We ran LAK on r2SCAN geometries on an In atom (neighbours O at 2.10, 2.11, 2.12, 2.18 and 2.37 Å; nearest metal Zn at 3.05 Å; 5.3 Å from the defect) at an O vacancy (charge +1; the missing O was bonded to 3 In and 1 Zn; nearest metals In at 1.6 Å, In at 2.0 Å, In at 2.8 Å, Zn at 2.8 Å and Zn at 3.3 Å) in a-InGaZnO4 at a low density of 5.24 g/cm³ (remark: a learned potential made the glass; this form is never the stable one in HSE06) and found that its local s spin magnetization inside the PAW sphere is 0.002 electrons, its p-orbital spin population in the atom's PAW sphere is 0.003 electrons and its d contribution to the atomic spin moment inside the PAW sphere is 0.001 electrons.